Formula; System; Theory; Remark; Quadrupole coupling C_Q of ⁷¹Ga [MHz]
amorphous InGaZnO4 of low density (5.53 g/cm³); Ga atom (bonded to 4 O at 1.82 to 1.87 Å) (the higher in coupling of 2 such), defect-free, quenched sample 2; r2SCAN with semicore states; "such values missed their lab check; a learned potential made the glass"; -13.9